1. clean RuAl(110) surface after uptake of 23.9 F atoms/nm², in-plane supercell area: 1.00 nm2: r2SCAN+rVV10 (remark: a rebuilt layer, which a real surface needn't reach; r2SCAN+rVV10's magnetism here may be an artefact) q_Al from Bader analysis before modification, averaged over surface Al that will bond to 3 added F 1.72 e, mean net atomic charge (Bader) after modification, surface Al with 3 added F neighbours 2.34 e, mean Al–Ru back-bond length before modification, for back bonds that stay intact, surface Al bonded to 3 of the added F 2.565 Å, mean interatomic distance along intact Al–Ru back bonds in the modified surface, for surface Al binding 3 added F 2.414 Å
2. initially bare bixbyite In2O3(111), after replacing 5.1 O per nm² by 2 Cl each, 1.78 nm² cell: r2SCAN+rVV10 (remark: a rebuilt layer, which a real surface needn't reach) average Bader charge before modification on lifted surface In bonded to 3 added Cl 1.91 e, ⟨q_Bader⟩ after modification, lifted surface In bonded to 3 added Cl 1.69 e
3. Si0.5Ge0.5(100), with OH on each dimer's Si and H on its Ge, on alternate sides of the row, after replacing 3.3 OH per nm² by F, in-plane supercell area: 1.23 nm2: r2SCAN+rVV10 (remark: one random arrangement of the alloy) q_Si from Bader analysis before modification, averaged over surface Si that will bond to 1 added F 1.08 e, mean net atomic charge (Bader) after modification, surface Si with 1 added F neighbours 1.03 e, ⟨d⟩ before modification (intact back bonds to Ge and Si, surface Si receiving 1 added F) 2.403 Å, mean interatomic distance along the retained back-bonds between surface Si bound to 1 newly introduced F and its Ge and Si neighbours, following modification 2.399 Å
4. hydroxylated monoclinic ZrO2(-111) with 4.5×10¹⁴ bridging OH/cm², after adsorbing 6.0×10¹⁴ HCl/cm², in-plane supercell area: 1.33 nm2: r2SCAN+rVV10 (remark: a rebuilt layer, which a real surface needn't reach) q_O from Bader analysis before modification, averaged over surface O that will bond to 1 added H -1.28 e, mean net atomic charge (Bader) after modification, surface O with 1 added H neighbours -1.29 e, mean O–Zr back-bond length before modification, for back bonds that stay intact, surface O bonded to 1 of the added H 2.139 Å, mean interatomic distance along intact O–Zr back bonds in the modified surface, for surface O binding 1 added H 2.275 Å
5. H/Al(111) with 14.5 H atoms nm⁻² adsorbed on the originally clean surface, in-plane supercell area: 0.83 nm2: r2SCAN+rVV10 (remark: a rebuilt layer, which a real surface needn't reach) q_Al from Bader analysis before modification, averaged over surface Al that will bond to 2 added H 0.01 e, mean net atomic charge (Bader) after modification, surface Al with 2 added H neighbours 0.87 e, initial mean bond distance to back-bonded Al neighbors, intact bonds, for surface Al that takes up 2 added H 2.835 Å, mean Al–Al back-bond length after modification, intact back bonds of surface Al bonded to 2 added H 2.860 Å
6. initially clean m-HfO2(001) with 8.5 HCl/nm² adsorbed (rearranged structure), in-plane supercell area: 1.05 nm2: r2SCAN+rVV10 (remark: a rebuilt layer, which a real surface needn't reach) q_O from Bader analysis before modification, averaged over surface O that will bond to 1 added H -1.27 e, mean net atomic charge (Bader) after modification, surface O with 1 added H neighbours -1.30 e, mean O–Hf back-bond length before modification, for back bonds that stay intact, surface O bonded to 1 of the added H 1.955 Å, mean interatomic distance along intact O–Hf back bonds in the modified surface, for surface O binding 1 added H 2.054 Å
7. (10-10)-oriented wurtzite ZnO with H adsorbed on its bare surface to an areal density of 17.9 nm⁻², in-plane supercell area: 1.34 nm2: r2SCAN+rVV10 (remark: a rebuilt layer, which a real surface needn't reach) q_Zn from Bader analysis before modification, averaged over surface Zn that will bond to 1 added H 1.27 e, mean net atomic charge (Bader) after modification, surface Zn with 1 added H neighbours 1.18 e, mean Zn–O back-bond length before modification, for back bonds that stay intact, surface Zn bonded to 1 of the added H 1.938 Å, mean interatomic distance along intact Zn–O back bonds in the modified surface, for surface Zn binding 1 added H 1.979 Å
8. I/Pt(111) with 11.2 I atoms nm⁻² adsorbed on the originally clean surface, in-plane supercell area: 0.80 nm2: r2SCAN+rVV10 (remark: a rebuilt layer, which a real surface needn't reach; r2SCAN+rVV10's magnetism here may be an artefact) q_Pt from Bader analysis before modification, averaged over surface Pt that will bond to 1 added I -0.05 e, mean net atomic charge (Bader) after modification, surface Pt with 1 added I neighbours -0.03 e, initial mean bond distance to back-bonded Pt neighbors, intact bonds, for surface Pt that takes up 1 added I 2.783 Å, mean Pt–Pt back-bond length after modification, intact back bonds of surface Pt bonded to 1 added I 2.786 Å
9. Si(110) with a full top-site H termination (one H per top Si atom) after adsorbing 3.2 HCl per nm², in-plane supercell area: 1.25 nm2: r2SCAN+rVV10 (remark: a rebuilt layer, which a real surface needn't reach) average Bader charge before modification on lifted surface Si bonded to 2 added Cl 0.67 e, bond length d_avg before modification (unbroken backbonds to Si neighbors, lifted surface Si coordinated to 2 added Cl) 2.344 Å, final (post-modification) average length of the surviving Si–Si back bonds of a lifted surface Si that has gained 2 Cl from the added atoms 2.343 Å
10. otherwise bare amorphous InGaZnO4 slab carrying 7.7 adsorbed HCl per nm², in-plane supercell area: 1.16 nm2: r2SCAN+rVV10 (remark: a rebuilt layer, which a real surface needn't reach; one patch of a glass that a learned potential made) average Bader charge before modification on lifted surface Zn bonded to 3 added Cl 1.28 e, ⟨q_Bader⟩ after modification, lifted surface Zn bonded to 3 added Cl 1.23 e
11. I/Ag(111) with 10.4 I atoms nm⁻² adsorbed on the originally clean surface, in-plane supercell area: 0.86 nm2: r2SCAN+rVV10 (remark: a rebuilt layer, which a real surface needn't reach) average Bader charge before modification on lifted surface Ag bonded to 4 added I -0.02 e, ⟨q_Bader⟩ after modification, lifted surface Ag bonded to 4 added I 0.31 e, bond length d_avg before modification (unbroken backbonds to Ag neighbors, lifted surface Ag coordinated to 4 added I) 2.882 Å, final (post-modification) average length of the surviving Ag–Ag back bonds of a lifted surface Ag that has gained 4 I from the added atoms 3.001 Å
12. AlN(10-10), with one NH2 on each top Al and one H on each top N, after replacing 2.2 NH2 per nm² by Cl, in-plane supercell area: 0.93 nm2: r2SCAN+rVV10 q_Al from Bader analysis before modification, averaged over surface Al that will bond to 1 added Cl 2.51 e, mean net atomic charge (Bader) after modification, surface Al with 1 added Cl neighbours 2.50 e, mean Al–N back-bond length before modification, for back bonds that stay intact, surface Al bonded to 1 of the added Cl 1.898 Å, mean interatomic distance along intact Al–N back bonds in the modified surface, for surface Al binding 1 added Cl 1.875 Å
13. (0001)-oriented GaN with OH (θ = 0.75) and H2O (θ = 0.25) preadsorbed on separate top Ga atoms, plus HF adsorbed at an areal density of 7.6 × 10¹⁴ cm⁻², in-plane supercell area: 1.05 nm2: r2SCAN+rVV10 (remark: a rebuilt layer, which a real surface needn't reach; the polar slab has an unscreened field; the starting surface has a lower form) average Bader charge before modification on lifted surface O bonded to 1 added H -1.26 e, ⟨q_Bader⟩ after modification, lifted surface O bonded to 1 added H -1.22 e
14. O-covered diamond(100) at 1.0 O atoms/nm², starting from the clean (2×1) symmetric-dimer surface, in-plane supercell area: 1.01 nm2: r2SCAN+rVV10 (remark: r2SCAN+rVV10's magnetism here may be an artefact) q_C from Bader analysis before modification, averaged over surface C that will bond to 1 added O -0.04 e, mean net atomic charge (Bader) after modification, surface C with 1 added O neighbours 0.39 e, initial mean bond distance to back-bonded C neighbors, intact bonds, for surface C that takes up 1 added O 1.469 Å, mean C–C back-bond length after modification, intact back bonds of surface C bonded to 1 added O 1.508 Å
15. clean InP(110) surface after uptake of 10.9 Cl atoms/nm², in-plane supercell area: 1.47 nm2: r2SCAN+rVV10 (remark: a rebuilt layer, which a real surface needn't reach) average Bader charge before modification on lifted surface In bonded to 2 added Cl 0.87 e, ⟨q_Bader⟩ after modification, lifted surface In bonded to 2 added Cl 0.80 e
16. SiO2(101) (α-cristobalite, 4.9 F/nm² termination + 1.2 adsorbed HF/nm²), in-plane supercell area: 1.63 nm2: r2SCAN+rVV10 (remark: a rebuilt layer, which a real surface needn't reach) average Bader charge before modification on lifted surface O bonded to 2 added H -1.68 e, ⟨q_Bader⟩ after modification, lifted surface O bonded to 2 added H -1.18 e
17. fluorinated TiO2(110) (rutile, rearranged, with terminal F and μ-F) + 1.7 adsorbed HF per nm², in-plane supercell area: 1.15 nm2: r2SCAN+rVV10 (remark: a rebuilt layer, which a real surface needn't reach; sensitive to the slab's thickness) q_O from Bader analysis before modification, averaged over surface O that will bond to 1 added H -1.11 e, mean net atomic charge (Bader) after modification, surface O with 1 added H neighbours -1.29 e, mean O–Ti back-bond length before modification, for back bonds that stay intact, surface O bonded to 1 of the added H 1.925 Å, mean interatomic distance along intact O–Ti back bonds in the modified surface, for surface O binding 1 added H 2.114 Å
18. Cl/Ir(111) with 7.9 Cl atoms nm⁻² adsorbed on the originally clean surface, in-plane supercell area: 0.76 nm2: r2SCAN+rVV10 q_Ir from Bader analysis before modification, averaged over surface Ir that will bond to 1 added Cl -0.07 e, mean net atomic charge (Bader) after modification, surface Ir with 1 added Cl neighbours 0.14 e, initial mean bond distance to back-bonded Ir neighbors, intact bonds, for surface Ir that takes up 1 added Cl 2.699 Å, mean Ir–Ir back-bond length after modification, intact back bonds of surface Ir bonded to 1 added Cl 2.700 Å
19. otherwise bare amorphous Al2O3 slab carrying 0.9 adsorbed HCl per nm², in-plane supercell area: 1.11 nm2: r2SCAN+rVV10 (remark: a rebuilt layer, which a real surface needn't reach; one patch of a glass that a learned potential made) q_Al from Bader analysis before modification, averaged over surface Al that will bond to 1 added Cl 2.56 e, mean net atomic charge (Bader) after modification, surface Al with 1 added Cl neighbours 2.56 e, mean Al–O back-bond length before modification, for back bonds that stay intact, surface Al bonded to 1 of the added Cl 1.725 Å, mean interatomic distance along intact Al–O back bonds in the modified surface, for surface Al binding 1 added Cl 1.772 Å
20. HBr-adsorbed β-Ga2O3(010) (rearranged, initially clean, 0.7 molecules/nm²), in-plane supercell area: 1.37 nm2: r2SCAN+rVV10 q_Ga from Bader analysis before modification, averaged over surface Ga that will bond to 1 added Br 1.93 e, mean net atomic charge (Bader) after modification, surface Ga with 1 added Br neighbours 1.86 e, mean Ga–O back-bond length before modification, for back bonds that stay intact, surface Ga bonded to 1 of the added Br 1.877 Å, mean interatomic distance along intact Ga–O back bonds in the modified surface, for surface Ga binding 1 added Br 1.988 Å
21. initially bare c-TaN(100), with 2.6 N per nm² each exchanged for 3 F, in-plane supercell area: 0.77 nm2: r2SCAN+rVV10 (remark: r2SCAN+rVV10's magnetism here may be an artefact; the starting surface has a lower form) q_Ta from Bader analysis before modification, averaged over surface Ta that will bond to 1 added F 1.90 e, mean net atomic charge (Bader) after modification, surface Ta with 1 added F neighbours 2.04 e, mean Ta–N back-bond length before modification, for back bonds that stay intact, surface Ta bonded to 1 of the added F 2.185 Å, mean interatomic distance along intact Ta–N back bonds in the modified surface, for surface Ta binding 1 added F 2.204 Å
22. 4H-SiC(0001), with one H on each top Si atom, after replacing 12.2 H per nm² by F, in-plane supercell area: 0.98 nm2: r2SCAN+rVV10 (remark: a rebuilt layer, which a real surface needn't reach; on the hexagonally stacked one of this polytype's two terraces) q_Si from Bader analysis before modification, averaged over surface Si that will bond to 1 added F 2.87 e, mean net atomic charge (Bader) after modification, surface Si with 1 added F neighbours 3.04 e, mean Si–C back-bond length before modification, for back bonds that stay intact, surface Si bonded to 1 of the added F 1.879 Å, mean interatomic distance along intact Si–C back bonds in the modified surface, for surface Si binding 1 added F 1.875 Å
23. restructured amorphous Si3N4 surface bearing NH2 and NH following exchange of 0.9 NH2 per nm² for fluorine, in-plane supercell area: 1.16 nm2: r2SCAN+rVV10 (remark: one patch of a glass that a learned potential made) q_Si from Bader analysis before modification, averaged over surface Si that will bond to 1 added F 3.19 e, mean net atomic charge (Bader) after modification, surface Si with 1 added F neighbours 3.24 e, mean Si–N back-bond length before modification, for back bonds that stay intact, surface Si bonded to 1 of the added F 1.757 Å, mean interatomic distance along intact Si–N back bonds in the modified surface, for surface Si binding 1 added F 1.742 Å
24. initially bare Ni(111), after adsorbing 14.4 Cl per nm², 0.62 nm² cell: r2SCAN+rVV10 (remark: a rebuilt layer, which a real surface needn't reach; its electronic state is in doubt) average Bader charge before modification on lifted surface Ni bonded to 5 added Cl -0.04 e, ⟨q_Bader⟩ after modification, lifted surface Ni bonded to 5 added Cl 1.07 e, bond length d_avg before modification (unbroken backbonds to Ni neighbors, lifted surface Ni coordinated to 5 added Cl) 2.450 Å, final (post-modification) average length of the surviving Ni–Ni back bonds of a lifted surface Ni that has gained 5 Cl from the added atoms 2.658 Å